DFT results

According to r²SCAN+rVV10, NH3 adsorbed on hydroxylated anatase TiO2(001), with 4.7 terminal OH per nm² (coverage 0.78 per nm², intact) (remark: the real surface's reconstruction is left out; at best metastable, as a reacted form is lower in r2SCAN+rVV10) has a deformation energy of the surface of 0.43 eV, a deformation energy of the adsorbate of 0.01 eV, an interaction energy of the deformed adsorbate and surface of -1.31 eV, a nonlocal dispersion term of the adsorption energy of -0.15 eV, a zero-point energy change on adsorption of 0.12 eV and a highest harmonic wavenumber of the adsorbate of 3570 cm-1.